Simulation summary

Q: What does r2SCAN-D4/SMD//B3LYP-D4 give for the aqueous cleavage of the Si-O bond of Si(OH)3-OH by HO2⁻ (keeping its O-O bond) (3 further explicit waters, etchant at 1 mol/L, associative path) (remark: this method missed its lab check)?
A: The Gibbs energy of the reactant complex relative to the separated reactants (25 °C) is -16.2 kJ/mol, the Gibbs energy of the first transition state relative to the separated reactants (Si-O forms, 25 °C) is 24.3 kJ/mol, the Gibbs energy of the intermediate relative to the separated reactants (adduct, 25 °C) is 7.8 kJ/mol, the Gibbs energy of the second transition state relative to the separated reactants (Si-O breaks and H transfer, 25 °C) is 39.4 kJ/mol and the Gibbs energy of the product complex relative to the separated reactants (25 °C) is -4.8 kJ/mol.

Q: What does r2SCAN+rVV10 + spin-orbit coupling give for CH substituting for Se in freestanding monolayer 2H-MoSe<sub>2</sub> (remark: a carrier spreads over the cell; such values missed their lab check)?
A: The transition level above valence band (0/-1) is 0.37 eV, the transition level below conduction band (0/-1) is 1.09 eV and the transition level relative to the vacuum level (0/-1) is -5.11 eV.

Task: estimate the DFT-r2SCAN result for an O atom (bonded to 1 In and 2 Ga; 3.49 Å from the defect) at an O vacancy holding one H (charge +1; as H on metal; the missing O was bonded to 1 In and 2 Ga; nearest metals Ga at 1.8 Å, In at 2.0 Å, Ga at 2.7 Å, Zn at 3.2 Å and In at 3.3 Å) in amorphous In-Ga-Zn-O (In:Ga:Zn = 2:1:1) (remark: such values missed their lab check; a learned potential made the glass).
Answer: quadrupole coupling C_Q of ¹⁷O 4.64 MHz and field-gradient asymmetry η 0.18

Task: estimate the RPBE//rev-vdW-DF2 result for an adlayer of HCOO on Ru(10-15) (1.35 nm² cell).
Answer: mean formation energy per adsorbate (8.9 per nm², against H2O(g), CH4(g) and H2(g)) 2.09 eV

Q: What does r2SCAN ΔSCF on r2SCAN+rVV10 geometries give for a C atom (bonded to 3 H and In; one of 3 alike) of intact adsorbed InMe3 on clean TiN(100) (coverage = 0.86/nm2) (remark: not checked against measurements; the hole is probably overscreened in this small cell)?
A: The core-level C 1s binding-energy shift (relative to C bonded to 3 H and In in gaseous InMe3, after adding the adsorbate-free surface's work function) is -2.08 eV and the final-state (screening) part of the C 1s shift (relative to C bonded to 3 H and In in gaseous InMe3, after adding the adsorbate-free surface's work function) is -1.99 eV.

Q: What does HSE06 (partly with r2SCAN force constants) + T-matrix and Boltzmann transport give for Zn on the Ga site (Zn<sub>Ga</sub>) in gallium arsenide GaAs ([defect] = 1×10²⁰ cm⁻³, q = -1, ignoring scattering from mobile carriers) (remark: the same calculation in r2SCAN missed its lab check on dopants that give free carriers; the defect's scattering is probably a little low; the change in the bonds probably reaches beyond the atoms calculated)?
A: The reduction of the lattice thermal conductivity at 300 K is 12 % and the added thermal resistivity at 300 K is 2.9 m K/kW.

Q: What does harmonic transition-state theory on optB88-vdW//rev-vdW-DF2 give for the reaction ZrCpCl2* → ZrCl2* + (Cp)* on Si-terminated ZrSi2(021) (axes c < a < b) (remark: the same calculation in rev-vdW-DF2 missed its lab check on barriers; close to its periodic image, so may depend on the cell's size; the barrier may be too low, as DFT didn't follow the whole path; a much lower path may exist)?
A: The log10 of the forward rate constant in s⁻¹ (200 °C) is -7.9, the log10 of the forward rate constant in s⁻¹ (300 °C) is -4.3, the log10 of the forward rate constant in s⁻¹ (400 °C) is -1.7 and the log10 of the backward rate constant in s⁻¹ (300 °C, per site at unit coverages) is 4.7.

Q: What does B3LYP-D4/C-PCM give for the third transition state (TS3) in the mechanism by which HF breaks the Sc–O bond of Sc(OH)<sub>2</sub>(H<sub>2</sub>O)-OSc(OH)<sub>2</sub>(H<sub>2</sub>O) (a cluster representing Sc<sub>2</sub>O<sub>3</sub>) in water (3 further explicit waters, etchant at 1 mol/L, a path on which the metal first binds the new group; at this point: Sc-O breaks)?
A: The Sc-O distance (bond to the leaving group) is 2.833 Å and the magnitude of the imaginary frequency is 133 cm-1.

Task: estimate the harmonic transition-state theory on r2SCAN+rVV10//rev-vdW-DF2 result for SiHF* → SiH* + F* on Rh(211) (remark: the same calculation in rev-vdW-DF2 missed its lab check on barriers; the slab's lower magnetic state isn't used).
Answer: log10 of the forward rate constant in s⁻¹ (200 °C) -1.1, log10 of the forward rate constant in s⁻¹ (300 °C) 1.4, log10 of the forward rate constant in s⁻¹ (400 °C) 3.1 and log10 of the backward rate constant in s⁻¹ (300 °C, per site at unit coverages) 3.0

Task: estimate the DFT-HSE06 result for oxygen vacancy (V_O) in amorphous indium gallium oxide with In:Ga = 2:1 (180-atom cell, configuration 2, Fermi energy at the conduction band edge, ½O<sub>2</sub> reference) (remark: a learned potential made the glass; not checked against measurements; the highest saddle's energy is only estimated).
Answer: lowest formation energy plus long-range migration barrier (charge +2) 2.93 eV

Q: What does PW6B95-D3(BJ)//ωB97X-D3(BJ) give for the reactant complex of the gas-phase oxidative addition Ir(acac)(CO) + HCl → IrH(acac)Cl(CO) (singlet; acac: acetylacetonate) (remark: not checked against measurements)?
A: The enthalpy at 298 K relative to the separated reactants is -96.6 kJ/mol.

Q: What does HSE06 ΔSCF on r2SCAN geometries give for interstitial B in 4H-SiC [P63mc] (4H polytype, charge +1, atom: C with 1 B at 1.74 Å and 4 Si at 1.93 to 1.97 Å, 1.7 Å from the defect) (remark: such values missed their lab check)?
A: The core-level C 1s binding-energy shift (relative to the same site in the perfect crystal) is 1.41 eV and the core-level C 1s binding-energy shift (relative to the mean over C's sites in the perfect crystal) is 1.38 eV.

Q: What does DD-PBE0 on HSE06 geometries give for Co on the Ga site (Co<sub>Ga</sub>) in gallium nitride GaN (charge 0, spin 2, about Cs symmetry, nucleus: Ga with 4 N at 1.94 to 1.96 Å, 3.16 Å from the atom with the most spin)?
A: The quadrupole coupling eQVzz/h of ⁶⁹Ga is 5.82 MHz and the net spin on the atom (in its Voronoi cell) is 0.010 electrons.

Q: What does HSE06 on r2SCAN geometries give for an O atom (bonded to 3 Ga; 3.66 Å from the defect) at interstitial H (charge -1; as H on metal; nearest metals In at 1.8 Å, Ga at 1.8 Å, Zn at 2.8 Å, Ga at 3.0 Å and In at 3.1 Å) in amorphous In-Ga-Zn-O (In:Ga:Zn = 2:3:1) (remark: such values missed their lab check; a learned potential made the glass; usually not the lowest form at this charge)?
A: The quadrupole coupling C_Q of ¹⁷O is 5.31 MHz.

Task: estimate the CCSD(T)//ωB97X-D3(BJ) result for gaseous TiCl3(NH2) (name: amidotrichlorotitanium) (remark: not checked against measurements).
Answer: vertical ionization energy 10.52 eV, adiabatic ionization energy 9.85 eV, vertical electron affinity 1.62 eV and adiabatic electron affinity 2.14 eV

Q: What does PBE0-D3(BJ)/SMD//B3LYP-D4 give for the aqueous oxidation of the Si-C bond of Si(OH)3-CH2SiH3 (a cluster model of SiC or SiCO) by H2SO5 (3 extra explicit H2O, preassociated etchant at 1 mol/L, multistep oxidation) (remark: this method missed its lab check)?
A: The Gibbs energy of the reactant complex relative to the separated reactants (25 °C) is 5.7 kJ/mol, the Gibbs energy of the first transition state relative to the separated reactants (Si-O forms and 2 H transfers, 25 °C) is 63.8 kJ/mol, the Gibbs energy of the intermediate relative to the separated reactants (adduct, 25 °C) is 57.6 kJ/mol, the Gibbs energy of the second transition state relative to the separated reactants (C-O forms, Si-C breaks, O-O breaks and H transfer, 25 °C) is 126.4 kJ/mol and the Gibbs energy of the product complex relative to the separated reactants (25 °C) is -308.3 kJ/mol.